| Compound | Symmetry | System | Theory | Remark | Result |
|---|---|---|---|---|---|
| monoclinic nickel sulfide (NiS2) | P2_1/c | nanosheet, 1-layer slab | optB88-vdW | - | valence band maximum below the vacuum level 5.50 eV |
| monoclinic Ga3NPSb (010) surface | Cm | 3.7 Å thick | HISS | doubtful: it includes the strain energy of another functional's geometry | E_surf 0.37 J m-2 |